Simulation summary

Q: What does r²SCAN+SOC give for C18H22N4O8 (space group P-1)?
A: The spin-splitting energy ΔE (VB) is 0.00 meV, the valence-band spin-splitting strength αv is 0.00 eV Å, the conduction-band spin splitting Δc is 0.00 meV and the conduction-band spin-splitting constant α is 0.00 eV Å.